Calculated properties

Crystal  Space group  Case  Functional  Remark  Result
LaHfNO2  Pmma, no. 51  -  revTPSS  -  hole mass (harmonic mean over directions) 0.575 m_e
CoNiAu2Sn4  P2/m, no. 10  -  LDA  -  density of states within about 0.2 eV of the Fermi level 0.503 states/eV per atom
SrMg2Al  P4/mmm  on the lattice of SrMg2Tl  PBEsol  -  mean distance to the nearest neighbour 3.158 Å; mean distance from the Al site to its 8 nearest neighbours 3.137 Å
CdMnTe2  Cm, no. 8  [100] axis strained uniaxially by -1.5%  HSE06  -  magnetic moment 0.00 μB/atom
Ti2IrCu  P4/mmm, no. 123  -  PBEsol  -  formation energy -0.47 eV/atom
SrCaCd4Bi4  P2/m, no. 10  -  r2SCAN  doubtful  density of states within about 0.2 eV of the Fermi level 0.038 states/eV per atom
ordered MgS0.5Te0.5  P3m1, no. 156  -  PBE  -  volume 28.3 Å³/atom
Li3Cd  Fm-3m, no. 225  keeping the Li3Pt lattice  PBEsol  -  density of states within about 0.2 eV of the Fermi level 0.380 states/eV per atom; mean Fermi velocity 8.495 10⁵ m/s
Ta2TiCo9  P-3m1, no. 164  -  PBE  -  density 11.03 g/cm³; mean distance to the nearest neighbour 2.540 Å; lattice constant a 5.112 Å; lattice constant c 6.257 Å; mean distance from the Ti site to its 12 nearest neighbours 2.545 Å
B2NAs  Cm, no. 8  keeping the B2NP lattice  PBE  -  mean distance to the nearest neighbour 1.610 Å; mean distance from the As site to its 4 nearest neighbours 1.968 Å
WRe  Cmmm, no. 65  +1% (100) biaxial strain  PBEsol  -  lattice constant a 3.081 Å; lattice constant b 4.480 Å; lattice constant c 4.439 Å; density 20.06 g/cm³; mean distance to the nearest neighbour 2.702 Å; shortest distance from W to its first shell of neighbours 2.702 Å
ordered CoGe0.5Si0.5  P21, no. 4  [100] axis strained uniaxially by +3%  PBE  -  longest distance from Co to its first shell of neighbours 2.883 Å; mean transverse strain -0.881 %